Calculated properties

HSE06 on r2SCAN geometries gives a Zn atom (bonded to 4 O at 1.90 to 2.10 Å) in amorphous InGaZnO4 cooled from the melt at 3 K/ps (defect-free, quenched sample 3) (remark: such values missed their lab check; a learned potential made the glass) a ⁶⁷Zn quadrupole coupling C_Q (eQV_zz/h) of 25.8 MHz.